Within HSE06+D3(BJ), Pt<sub>3</sub>ZrSe<sub>6</sub>Te<sub>2</sub> (P3m1, no. 156) (remark: doubtful: it includes the strain energy of another functional's geometry) is found to have an E<sub>form</sub> of -0.71 eV atom⁻¹.